We ran PBEsol on U4Co3PtSn2 in Amm2, no. 38 (remark: doubtful: the cell and its end members may not have kept one structure) and found that its mixing energy relative to U2Co2Sn and U2Pt2Sn in the P4/mbm structure is 12.98 meV atom⁻¹.